Relaxed structures from a DFT study of Si on Al's site next to a vacancy of O in Al2O3 (C2/m); at a 3-fold site of O

They can include metastable forms, forms that only their symmetry keeps from distorting, and reference structures, such as a clean host or a free molecule. Many lattices were held, and may come from another functional. Learned potentials proposed many of the starting structures, and made any amorphous part.

A supercell with the defect (39 Al, 59 O and 1 Si atoms, charge -1), relaxed in r2SCAN:
99
Lattice="4.5511 -7.275 5.4425 -4.5511 -7.275 -5.4425 2.7066 0 -10.9108" pbc="T T T"
Al -1.156 -7.292 -14.712
O -0.522 -7.394 -13.078
Al -1.128 -5.949 -11.962
Al -1.073 -8.749 -11.896
O 0.756 -11.667 -11.264
O 0.791 -8.781 -11.254
O 0.738 -5.837 -11.253
O 0.738 -2.908 -11.265
O -1.146 -7.401 -10.453
Al 0.622 -10.163 -9.936
Al 0.619 -7.29 -9.882
Al 0.583 -4.373 -9.906
O 2.452 -13.102 -9.57
O 2.462 -10.208 -9.598
O 2.458 -7.286 -9.579
O 2.434 -4.374 -9.582
O 2.443 -1.456 -9.586
Al 3.398 -11.653 -9.293
Al 3.385 -8.748 -9.299
Al -2.516 -7.27 -9.327
Al 3.377 -5.823 -9.292
Al 3.359 -2.914 -9.286
O 0.255 -11.565 -8.792
O 0.346 -8.759 -8.753
O 0.301 -5.829 -8.757
O 0.296 -2.909 -8.763
O 3.818 -11.671 -7.596
O 3.701 -8.792 -7.569
O -2.149 -7.26 -7.6
O 3.754 -5.849 -7.577
O 3.799 -2.95 -7.589
Si 0.513 -11.848 -7.122
Al 0.693 -8.826 -7.051
Al 0.702 -5.837 -7.055
Al 0.71 -2.846 -7.058
O 1.5 -10.414 -6.809
O 1.607 -7.33 -6.759
O 1.617 -4.358 -6.772
O 1.664 -1.419 -6.779
Al -2.453 -8.711 -6.452
Al -2.438 -5.813 -6.456
Al 3.446 -10.274 -6.438
Al 3.449 -7.312 -6.438
Al 3.457 -4.379 -6.442
O -0.663 -11.515 -5.825
O -0.615 -8.719 -5.827
O 5.283 -7.286 -5.833
O -0.605 -5.817 -5.825
O -0.604 -2.9 -5.824
O 3.319 -11.605 -5.062
O 3.293 -8.737 -5.083
O -2.595 -7.265 -5.093
O 3.305 -5.827 -5.077
O 3.321 -2.931 -5.097
Al -0.771 -10.164 -4.464
Al -0.762 -7.262 -4.465
Al 5.145 -5.835 -4.452
Al -0.757 -4.344 -4.465
Al 5.146 -8.715 -4.418
O 1.087 -13.082 -4.184
O 1.076 -10.165 -4.146
O 1.078 -7.26 -4.133
O 1.08 -4.346 -4.139
O 1.079 -1.447 -4.126
Al 2.01 -11.622 -3.862
Al 2.025 -2.894 -3.857
Al 2.009 -8.716 -3.835
Al 2.006 -5.804 -3.837
O -1.06 -11.641 -3.329
O -1.038 -8.728 -3.336
O 4.909 -7.25 -3.3
O -1.059 -5.802 -3.332
O -1.081 -2.888 -3.33
O 2.406 -11.634 -2.151
O 2.419 -8.719 -2.137
O 2.377 -5.784 -2.131
O 2.394 -2.891 -2.143
Al -0.669 -11.632 -1.616
Al -0.666 -8.715 -1.622
Al 5.509 -6.931 -1.559
Al -0.696 -5.824 -1.61
Al -0.697 -2.898 -1.615
O 0.266 -13.089 -1.323
O 0.273 -10.179 -1.337
O 0.276 -7.263 -1.324
O 0.234 -4.355 -1.322
O 0.255 -1.449 -1.325
Al 2.116 -10.175 -1.008
Al 2.16 -7.256 -1.011
Al 2.062 -4.335 -0.993
O 3.985 -7.244 -0.348
O 1.965 -11.637 0.349
O 1.966 -8.718 0.357
O 1.958 -5.797 0.365
O 1.927 -2.885 0.366
Al 3.809 -8.7 0.959
Al 3.786 -5.832 0.975
O 3.459 -7.266 2.138
Al 3.876 -7.268 3.84

A supercell with the defect (39 Al, 59 O and 1 Si atoms, charge -1), relaxed in HSE06:
99
Lattice="4.5511 -7.275 5.4425 -4.5511 -7.275 -5.4425 2.7066 0 -10.9108" pbc="T T T"
Al -1.156 -7.294 -14.71
O -0.511 -7.403 -13.08
Al -1.126 -5.958 -11.966
Al -1.072 -8.752 -11.896
O 0.756 -11.668 -11.263
O 0.793 -8.785 -11.254
O 0.735 -5.838 -11.255
O 0.739 -2.908 -11.267
O -1.141 -7.409 -10.446
Al 0.622 -10.163 -9.934
Al 0.619 -7.291 -9.879
Al 0.582 -4.372 -9.905
O 2.453 -13.104 -9.565
O 2.463 -10.21 -9.597
O 2.46 -7.286 -9.579
O 2.435 -4.375 -9.583
O 2.444 -1.457 -9.586
Al 3.397 -11.654 -9.292
Al 3.382 -8.75 -9.298
Al -2.518 -7.27 -9.331
Al 3.376 -5.824 -9.291
Al 3.358 -2.915 -9.285
O 0.248 -11.564 -8.785
O 0.353 -8.76 -8.752
O 0.305 -5.829 -8.757
O 0.302 -2.908 -8.762
O 3.815 -11.672 -7.595
O 3.696 -8.795 -7.566
O -2.156 -7.258 -7.602
O 3.751 -5.851 -7.575
O 3.799 -2.955 -7.589
Si 0.511 -11.837 -7.121
Al 0.704 -5.837 -7.055
Al 0.713 -2.847 -7.057
Al 0.696 -8.825 -7.05
O 1.497 -10.414 -6.809
O 1.607 -7.329 -6.757
O 1.616 -4.359 -6.771
O 1.667 -1.423 -6.778
Al -2.456 -8.709 -6.454
Al -2.44 -5.813 -6.458
Al 3.45 -10.276 -6.436
Al 3.449 -7.314 -6.436
Al 3.457 -4.381 -6.441
O -0.665 -11.511 -5.839
O -0.616 -8.718 -5.831
O 5.283 -7.286 -5.833
O -0.606 -5.816 -5.828
O -0.606 -2.9 -5.827
O 3.319 -11.6 -5.057
O 3.294 -8.734 -5.078
O -2.596 -7.265 -5.093
O 3.305 -5.827 -5.074
O 3.32 -2.933 -5.095
Al -0.771 -10.163 -4.468
Al -0.763 -7.261 -4.466
Al -0.758 -4.344 -4.466
Al 5.147 -8.713 -4.414
Al 5.145 -5.836 -4.448
O 1.088 -13.082 -4.191
O 1.076 -10.164 -4.15
O 1.078 -7.258 -4.134
O 1.079 -4.346 -4.14
O 1.078 -1.446 -4.129
Al 2.007 -11.621 -3.864
Al 2.021 -2.893 -3.859
Al 2.005 -8.715 -3.835
Al 2.004 -5.803 -3.836
O -1.054 -11.642 -3.334
O -1.033 -8.728 -3.339
O 4.915 -7.247 -3.297
O -1.057 -5.801 -3.333
O -1.079 -2.887 -3.331
O 2.399 -11.633 -2.151
O 2.413 -8.718 -2.137
O 2.377 -5.783 -2.131
O 2.384 -2.889 -2.144
Al -0.67 -11.632 -1.618
Al -0.667 -8.714 -1.623
Al 5.525 -6.927 -1.557
Al -0.698 -5.824 -1.611
Al -0.696 -2.897 -1.616
O 0.263 -13.087 -1.323
O 0.27 -10.179 -1.338
O 0.274 -7.262 -1.325
O 0.232 -4.356 -1.323
O 0.253 -1.448 -1.324
Al 2.113 -10.174 -1.009
Al 2.159 -7.255 -1.012
Al 2.058 -4.333 -0.995
O 3.984 -7.242 -0.349
O 1.965 -11.637 0.35
O 1.964 -8.719 0.36
O 1.958 -5.796 0.367
O 1.927 -2.885 0.367
Al 3.808 -8.699 0.958
Al 3.786 -5.836 0.975
O 3.461 -7.266 2.139
Al 3.876 -7.267 3.841

A supercell with the defect (39 Al, 59 O and 1 Si atoms, charge -1), relaxed in PBEsol:
99
Lattice="4.5511 -7.275 5.4425 -4.5511 -7.275 -5.4425 2.7066 0 -10.9108" pbc="T T T"
Al -1.152 -7.289 -14.696
O -0.482 -7.394 -13.067
Al -1.129 -5.943 -11.953
Al -1.065 -8.748 -11.893
O 0.757 -11.668 -11.253
O 0.738 -2.906 -11.254
O 0.794 -8.779 -11.242
O 0.74 -5.836 -11.241
O -1.148 -7.398 -10.461
Al 0.623 -10.165 -9.933
Al 0.621 -7.291 -9.88
Al 0.583 -4.376 -9.906
O 2.448 -13.101 -9.562
O 2.461 -10.208 -9.593
O 2.459 -7.285 -9.576
O 2.433 -4.374 -9.578
O 2.441 -1.454 -9.58
Al 3.406 -11.653 -9.288
Al 3.393 -8.748 -9.299
Al -2.516 -7.269 -9.328
Al 3.386 -5.823 -9.291
Al 3.365 -2.913 -9.282
O 0.238 -11.568 -8.791
O 0.331 -8.761 -8.753
O 0.284 -5.83 -8.758
O 0.277 -2.913 -8.764
O 3.844 -11.67 -7.59
O 3.72 -8.791 -7.566
O -2.14 -7.258 -7.599
O 3.775 -5.849 -7.573
O 3.824 -2.95 -7.585
Si 0.517 -11.86 -7.119
Al 0.7 -5.84 -7.056
Al 0.707 -2.85 -7.059
Al 0.693 -8.833 -7.049
O 1.51 -10.42 -6.81
O 1.611 -7.333 -6.761
O 1.622 -4.361 -6.774
O 1.671 -1.422 -6.782
Al -2.456 -8.71 -6.452
Al -2.441 -5.813 -6.455
Al 3.444 -10.27 -6.437
Al 3.451 -7.311 -6.437
Al 3.461 -4.38 -6.44
O -0.66 -11.52 -5.818
O -0.616 -8.717 -5.823
O 5.284 -7.288 -5.822
O -0.606 -5.815 -5.821
O -0.604 -2.901 -5.82
O 3.315 -11.618 -5.074
O 3.29 -8.742 -5.091
O -2.602 -7.263 -5.097
O 3.304 -5.83 -5.084
O 3.321 -2.931 -5.103
Al -0.775 -10.162 -4.465
Al -0.768 -7.261 -4.468
Al -0.76 -4.342 -4.469
Al 5.144 -8.718 -4.419
Al 5.143 -5.837 -4.447
O 1.083 -13.081 -4.193
O 1.07 -10.165 -4.149
O 1.072 -7.258 -4.134
O 1.075 -4.344 -4.139
O 1.074 -1.447 -4.125
Al 2.012 -11.621 -3.862
Al 2.029 -2.893 -3.856
Al 2.008 -8.715 -3.835
Al 2.007 -5.802 -3.838
O -1.079 -11.641 -3.334
O -1.054 -8.727 -3.343
O 4.893 -7.254 -3.294
O -1.078 -5.798 -3.339
O -1.103 -2.885 -3.336
O 2.417 -11.633 -2.15
O 2.433 -8.719 -2.139
O 2.397 -5.781 -2.132
O 2.408 -2.89 -2.14
Al -0.678 -11.629 -1.618
Al -0.676 -8.709 -1.626
Al 5.518 -6.945 -1.559
Al -0.708 -5.824 -1.614
Al -0.707 -2.898 -1.619
O 0.265 -13.086 -1.327
O 0.272 -10.174 -1.341
O 0.28 -7.259 -1.33
O 0.233 -4.356 -1.327
O 0.254 -1.449 -1.328
Al 2.113 -10.174 -1.011
Al 2.161 -7.255 -1.016
Al 2.061 -4.334 -0.996
O 3.992 -7.246 -0.354
O 1.961 -11.635 0.339
O 1.965 -8.715 0.345
O 1.957 -5.798 0.353
O 1.925 -2.884 0.357
Al 3.806 -8.699 0.955
Al 3.784 -5.828 0.966
O 3.44 -7.264 2.131
Al 3.869 -7.266 3.836

A supercell with the defect (39 Al, 59 O and 1 Si atoms, charge -1), relaxed in RPBE:
99
Lattice="4.5511 -7.275 5.4425 -4.5511 -7.275 -5.4425 2.7066 0 -10.9108" pbc="T T T"
Al -1.156 -7.288 -14.692
O -0.467 -7.394 -13.072
Al -1.138 -5.946 -11.959
Al -1.063 -8.746 -11.899
O 0.742 -2.909 -11.252
O 0.762 -11.668 -11.249
O 0.799 -8.778 -11.239
O 0.744 -5.836 -11.239
O -1.154 -7.396 -10.462
Al 0.618 -10.164 -9.926
Al 0.616 -7.289 -9.876
Al 0.578 -4.377 -9.904
O 2.443 -13.1 -9.556
O 2.458 -10.207 -9.586
O 2.457 -7.285 -9.571
O 2.431 -4.374 -9.573
O 2.437 -1.454 -9.573
Al 3.404 -11.653 -9.287
Al 3.395 -8.747 -9.3
Al -2.517 -7.269 -9.327
Al 3.388 -5.822 -9.292
Al 3.366 -2.913 -9.282
O 0.219 -11.567 -8.78
O 0.267 -5.83 -8.752
O 0.259 -2.914 -8.76
O 0.313 -8.759 -8.747
O 3.853 -11.673 -7.594
O 3.738 -8.791 -7.572
O -2.126 -7.258 -7.604
O 3.793 -5.848 -7.579
O 3.842 -2.95 -7.591
Si 0.525 -11.858 -7.116
Al 0.701 -5.839 -7.056
Al 0.707 -2.848 -7.06
Al 0.694 -8.831 -7.049
O 1.518 -10.416 -6.813
O 1.616 -7.332 -6.767
O 1.625 -4.359 -6.78
O 1.673 -1.422 -6.786
Al -2.453 -8.709 -6.456
Al -2.438 -5.813 -6.46
Al 3.45 -10.272 -6.442
Al 3.457 -7.312 -6.443
Al 3.466 -4.379 -6.445
O -0.653 -11.52 -5.823
O -0.611 -8.716 -5.823
O 5.289 -7.288 -5.819
O -0.602 -5.815 -5.82
O -0.6 -2.901 -5.82
O 3.308 -11.625 -5.081
O 3.286 -8.743 -5.092
O -2.609 -7.263 -5.097
O 3.3 -5.83 -5.085
O 3.317 -2.931 -5.104
Al -0.778 -10.163 -4.462
Al -0.773 -7.261 -4.464
Al -0.765 -4.342 -4.465
Al 5.139 -8.717 -4.41
Al 5.137 -5.838 -4.439
O 1.083 -13.083 -4.195
O 1.069 -10.167 -4.145
O 1.069 -7.258 -4.131
O 1.071 -4.344 -4.135
O 1.07 -1.447 -4.121
Al 2.013 -11.623 -3.864
Al 2.029 -2.893 -3.857
Al 2.008 -8.715 -3.837
Al 2.006 -5.803 -3.84
O -1.092 -11.643 -3.332
O -1.065 -8.729 -3.338
O 4.877 -7.253 -3.284
O -1.092 -5.798 -3.334
O -1.119 -2.885 -3.332
O 2.432 -11.634 -2.156
O 2.45 -8.72 -2.146
O 2.414 -5.781 -2.14
O 2.42 -2.888 -2.146
Al -0.68 -11.629 -1.619
Al -0.676 -8.709 -1.625
Al 5.535 -6.931 -1.557
Al -0.71 -5.825 -1.613
Al -0.708 -2.899 -1.619
O 0.266 -13.086 -1.333
O 0.274 -10.175 -1.346
O 0.284 -7.259 -1.336
O 0.236 -4.356 -1.333
O 0.255 -1.45 -1.332
Al 2.118 -10.174 -1.018
Al 2.17 -7.255 -1.024
Al 2.065 -4.334 -1.003
O 3.999 -7.245 -0.356
O 1.955 -11.635 0.338
O 1.961 -8.714 0.341
O 1.954 -5.797 0.349
O 1.921 -2.885 0.356
Al 3.802 -8.699 0.957
Al 3.781 -5.831 0.968
O 3.425 -7.265 2.134
Al 3.867 -7.267 3.836
